Task: estimate the ωB97X-D3(BJ) result for gaseous Ti(OMe)4(OH2)⁺ (doublet, cation of: aquatetramethoxotitanium).
Answer: zero-point energy 5.178 eV

Q: What does ωB97X-D3(BJ) give for gaseous Ru(NH3)⁻ (quartet, in loosely held pieces, anion of: ammineruthenium)?
A: The zero-point energy is 0.948 eV, the lowest harmonic wavenumber is 54 cm-1 and the highest harmonic wavenumber is 3554 cm-1.

Task: estimate the ωB97X-D3(BJ) result for gaseous ZrCp2Cl (name: chlorobis(cyclopentadienyl)zirconium).
Answer: zero-point energy 4.666 eV

Task: estimate the ωB97X-D3(BJ) result for gaseous Sn(OAc) (name: (acetato)tin).
Answer: zero-point energy 1.392 eV, lowest harmonic wavenumber 51 cm-1 and highest harmonic wavenumber 3195 cm-1